First-principles data

When Rb2SBr4 in I4/mmm is calculated with DFT-PBEsol, the C33 is 18.72 GPa, the C44 is 6.38 GPa, the polycrystalline Poisson's ratio ν (Hill average) is 0.254, the vL (polycrystal) is 2.323 km/s, the transverse elastic wave velocity in the polycrystal is 1.333 km/s and the elastic-constant Debye temperature TD is 133.0 K.
We ran DFT-PBEsol on TaAu2Cu in P4mm and found that its lowest zone-centre optic mode frequency (negative when imaginary) is 67.91 cm⁻¹, its basal-plane ρe-ph at room temperature is 13.52 micro-ohm cm, its c-axis ρe-ph at room temperature is 27.92 micro-ohm cm, its electron-phonon interaction constant lambda is 0.463 and its conduction-electron mean free path at room temperature is 6.324 nm.